Calculated properties

Formula, Symmetry, Case, Functional, Remark, Result
Br₂ClIn₂K, I4/mmm, -, evGW@r²SCAN, -, computed direct band gap 2.961 eV
BiS₆Sb₃, Cm, -, rVV10, -, directionally averaged hole effective mass (harmonic mean) 1.077 m0; modulus of rigidity (Hill average) 12.24 GPa; modulus of elasticity (Hill average) 32.03 GPa; νH 0.308
Cu₂HgS₂SeSiTe, Cm, "-1.5% uniaxial strain along [100], other dimensions held", WC, -, computed direct band gap 0.295 eV
ordered Sn₀.₂₅Si₀.₃₇₅Ge₀.₃₇₅, Pm, -, ωB97X, doubtful, computed band gap Eg 5.02 eV
Lu₂MgO₆Ti, R3̄, -, DFT-PBEsol, -, directionally averaged hole effective mass (harmonic mean) 0.966 m0; modulus of rigidity (Hill average) 76.30 GPa; modulus of elasticity (Hill average) 189.8 GPa; elastic stiffness c11 283.6 GPa; elastic stiffness c12 118.1 GPa
Cu₂NbRu, P4/mmm, on the lattice of NbRuIr2, DFT-HSE06, -, computed band gap Eg 0.00 eV
CuGa₂LiSSe₃, P1, -, DFT-PBEsol, -, conduction-band effective mass 0.14 m0
AsGaIn₄P₄, I4̄m2, at 1 GPa, HISS, -, volume per atom 24.3 Å³ per atom